Computed values

* wurtzite GaN (101̄0) slab model (space group P63mc, 6 cation layers, no substrate), 2×1 slab, coverage of 2 NH₃ per 33 Å² on each face: r²SCAN+rVV10 (remark: not checked against measurements) change from the bulk in the spacing between cation layers 1 and 2 (counted from the surface, mean of both faces) 0.4 %, change from the bulk in the spacing between cation layers 2 and 3 (counted from the surface, mean of both faces) 0.0 %, change from the bulk in the spacing between cation layers 3 and 4 (counted from the surface, mean of both faces) -0.1 %